Formula, Space group, Theory, Result
Sc5Ni2Ge, "I4/mcm, tetragonal", r²SCAN, number of 3d electrons per scandium atom in filled states 1.9; normalized first moment of the occupied Sc 3d projected density of states about EF -1.62 eV; number of 3d electrons per nickel atom in filled states 8.9; normalized first moment of the occupied Ni 3d projected density of states about EF -2.18 eV; number of 4s electrons per germanium atom in filled states 1.5; normalized first moment of the occupied Ge 4s projected density of states about EF -8.71 eV
BaCa2Bi2O7, "I4/mmm, tetragonal", r²SCAN, elastic stiffness C11 169 GPa; elastic stiffness C12 118 GPa; elastic stiffness C13 65.4 GPa; elastic stiffness C33 167 GPa; elastic stiffness C44 42.2 GPa; elastic stiffness C66 56.7 GPa